Simulation summary

dangling bond on a Ge atom back-bonded to three Ge atoms, with Cl added, near the interface between SiO2 and Ge(001), d_int = 1.0 Å (in Ge, from interface #2)
functional: HSE06
remark: one site in one model; shallow levels aren't counted; a lower structure may be missing
thermodynamically stable charge state across the entire band gap of Ge: 0.00 e

V_O near the GeO2/Ge(001) interface, distance to interface 1 = 4.1 Å, in a-GeO2, Ge coordination number 2
functional: r2SCAN
remark: one site in one model; shallow levels aren't counted
thermodynamically stable charge state across the entire band gap of Ge: 0.00 e

O vacancy with 2 F atoms added near the interface between Al2O3 and Ge(001), in amorphous Al2O3, 0.4 Å from interface 1, where the upper (001) face of Ge meets Al2O3
functional: r2SCAN
remark: one site in one model; shallow levels aren't counted
thermodynamically stable charge state across the entire band gap of Ge: 0.00 e

Si vacancy near the interface of pseudomorphic Ge on Si(001), depth 7.5 Å in Si (interface 1), site coordinated by 4 Si
functional: HSE06
remark: one site in one model; shallow levels aren't counted
thermodynamically stable charge state across the entire band gap of Ge: -2 e